Simulation summary

Q: What does DFT (r2SCAN) give for the Σ3 (771)//(113) asymmetric [1-10] tilt boundary of a rock-salt MgO bicrystal?
A: The shortest Mg-Mg distance is 2.55 Å, the shortest Mg-O distance is 1.86 Å and the shortest O-O distance is 2.80 Å.